Calculated properties

[r²SCAN] Ni₁₄CuIn (#38): net magnetic moment = 0.56 μB/atom
[r²SCAN] SrCePt₂As₂ (#164): net magnetic moment = 0.14 μB/atom
[r²SCAN] BaCaMg₂Pd (#123): net magnetic moment = 0.16 μB/atom
[r2SCAN+U] BaMn₂Am₂O₇ (#139): net magnetic moment = 0.00 μB/atom
[r²SCAN] HfCo₂SiC (#63): net magnetic moment = 0.00 μB/atom
[r²SCAN] YCo2RuGa4 (R-3m): net magnetic moment = 0.00 μB/atom
[r²SCAN] PbNb5Se8 (C2/m): net magnetic moment = 0.02 μB/atom
[r²SCAN] V₃Rh₆Ga (#11): net magnetic moment = 0.00 μB/atom
[r²SCAN] copper monoxide (#12): net magnetic moment = 0.00 μB/atom
[r2SCAN+U] GaCrF₄ (#15): net magnetic moment = 0.00 μB/atom
[r²SCAN] Y₂UPuP₄ (#10): net magnetic moment = 0.00 μB/atom
[r2SCAN+U] CrSnO₄ (#119): net magnetic moment = 0.33 μB/atom
[r²SCAN] CuS₂O₇ (#2): net magnetic moment = 0.00 μB/atom
[r²SCAN] CoRhZnSn (#216): net magnetic moment = 0.00 μB/atom
[r2SCAN+U] LaFePoO₆ (#163): net magnetic moment = 0.00 μB/atom
[r2SCAN+U] brannerite-type CuV2O6 (C2/m): net magnetic moment = 0.00 μB/atom
[r2SCAN+U] Sr₃Ca₅Mn₇TiO₂₄ (#8): net magnetic moment = 0.07 μB/atom
[r2SCAN+U] columbite cobalt(II) niobate: net magnetic moment = 0.33 μB/atom
[r2SCAN+U] BaPuO4(OH)·H2O (P-1): net magnetic moment = 0.00 μB/atom
[r2SCAN+rVV10] Pt₂CrSe₆ (#12): net magnetic moment = 0.29 μB/atom
[r²SCAN] Nb6Co16Si7 (Fm-3m): net magnetic moment = 0.00 μB/atom
[r²SCAN] Nb₂FeNi₃ (#194): net magnetic moment = 0.68 μB/atom
[r²SCAN] BiCu₂VO₆ (#2): net magnetic moment = 0.00 μB/atom
[r2SCAN+U+rVV10] HgFeCl₂ (#12): net magnetic moment = 0.00 μB/atom
[r²SCAN] CrSbS (#198): net magnetic moment = 1.00 μB/atom
[r2SCAN+U] NaAgCrCl₆ (#5): net magnetic moment = 0.00 μB/atom
[r²SCAN] Ba₆SnGe₂ (#71): net magnetic moment = 0.00 μB/atom
[r²SCAN] dititanium trisulfide (#163): net magnetic moment = 0.00 μB/atom
[r2SCAN+U] Tl₃CaCu₂F₉ (#5): net magnetic moment = 0.00 μB/atom
[r²SCAN] Li₂CuW₂O₈ (#2): net magnetic moment = 0.00 μB/atom
[r²SCAN] Co3Ni3Cu (P63/m): net magnetic moment = 1.12 μB/atom
[r²SCAN] UCuGe (P-6m2): net magnetic moment = 1.01 μB/atom